Computed values

[B3LYP+D3(BJ)] lanthanum yttrium oxide (LaY3O6) (P3m1), v_Y^{0} center (site 2 of 3), 30 atoms per supercell: theoretical largest spacing between adjacent energy levels near the Fermi level = 4.648 eV, theoretical energy separation between the highest filled and lowest empty states = 0.952 eV, total magnetic moment per cell = 3 Bohr magnetons, highest spin magnetic moment among all atomic sites = 0.604 Bohr magnetons
[DFT (LDA)] body-centered tetragonal ZnO, (100)-oriented surface, film 11.0 angstroms in thickness: theoretical smallest valence-to-conduction band gap at the same k-point = 1.282 eV [expt.: bulk ZnO (adamantine, P63mc): band gap 3.3 eV (300 K)]
[DFT-PBE] ScAlN2 (P4/mmm): bulk modulus B_0 = 213 GPa
[MACE-MPA-0 (machine-learned potential)] ordered Hf0.25Ti0.75N (C2/m), O_i^{0} center, relative to the pure elements, supercell of 32 atoms: E_form = 0.71 eV